First-principles data

NbPt3 (I4/mmm); r2SCAN+D3(BJ); near-Fermi-level density of states (DOS, window half-width ≈ 0.4 eV) 0.503 states/eV per atom
Ti2FeIr intermetallic (Fm-3m); PBEsol+SOC; near-Fermi-level density of states (DOS, window half-width ≈ 0.4 eV) 0.679 states/eV per atom; largest atomic spin magnetic moment 1.140 μ_B; magnitude of the largest atomic orbital magnetic moment 0.013 μ_B